RPBE//rev-vdW-DF2 predicts that NH2 adsorbed on Ru(0001) precovered with 1.3 dmbd per nm² (1.59 nm² cell, dmbd: 2,3-dimethylbutadiene) (remark: the same calculation in rev-vdW-DF2 missed its lab check on clean surfaces; the clean surface's cell may differ in width) has a weakening of adsorption relative to the clean surface (positive if weaker) of 0.13 eV. r²SCAN+rVV10//rev-vdW-DF2 gives H2 adsorbed on Mo(110) already carrying 3.6 Br adatoms per square nanometre (A = 1.12 nm²) (remark: the same calculation in rev-vdW-DF2 missed its lab check on clean surfaces; it may split as it lands) a weakening of adsorption relative to the clean surface (positive if weaker) of 0.05 eV. r²SCAN+rVV10//rev-vdW-DF2 predicts that NH3(ads) on Ir(111) (1.9 CH3C5H4/nm² preadsorbed) (A = 1.61 nm²) (remark: the same calculation in rev-vdW-DF2 missed its lab check on clean surfaces; the clean surface's cell may differ in width) has a weakening of adsorption relative to the clean surface (positive if weaker) of 0.51 eV. rev-vdW-DF2 gives Ti(N(CH3)2)4 adsorbed on Si-terminated C54-TiSi2(111) precovered with 17.6 Ti per nm² (1.82 nm² cell) (remark: this method missed its lab check on clean surfaces; the program warned about an electronic state; it binds differently on the clean surface) a weakening of adsorption relative to the clean surface (positive if weaker) of -1.44 eV. optB88-vdW//rev-vdW-DF2 predicts that Rh(CH3C(O)CHC(CH2)O)(acac)2 adsorbed on Rh(111) precovered with 15.9 Si per nm² (1.57 nm² cell, acac: acetylacetonate) (remark: the same calculation in rev-vdW-DF2 missed its lab check on clean surfaces; it binds differently on the clean surface) has a weakening of adsorption relative to the clean surface (positive if weaker) of 0.85 eV. r²SCAN+rVV10//rev-vdW-DF2 gives atomic Co adsorbed on Co/Si-terminated CoSi(100) precovered with 15.4 Si per nm² (1.17 nm² cell) (remark: the same calculation in rev-vdW-DF2 missed its lab check on clean surfaces; the surface itself rearranges; the layer rearranges into a higher form than its reference, and a lower one may exist; the energy of spin polarization is rev-vdW-DF2's; the slab's lower magnetic state isn't used) a weakening of adsorption relative to the clean surface (positive if weaker) of -2.60 eV. rev-vdW-DF2 predicts that Al(CH3)2Cl adsorbed on Al-terminated θ-CuAl2(001) precovered with 2.2 acac per nm² (1.83 nm² cell, acac: acetylacetonate) (remark: this method missed its lab check on clean surfaces; the surface itself rearranges; the layer has a lower arrangement that the search missed; the clean surface's cell may differ in width; it binds differently on the clean surface) has a weakening of adsorption relative to the clean surface (positive if weaker) of -0.18 eV. RPBE//rev-vdW-DF2 gives MoF6* on Si-terminated tetragonal MoSi2(112) with F* preadsorbed at 9.7 nm⁻² (A = 1.24 nm²) (remark: the same calculation in rev-vdW-DF2 missed its lab check on clean surfaces; the surface itself rearranges; the layer rearranges into a higher form than its reference, and a lower one may exist; an adsorbed state may be short-lived; a ligand has nearly left the adsorbed molecule; may include a further rebuilding of the surface) a weakening of adsorption relative to the clean surface (positive if weaker) of 2.07 eV.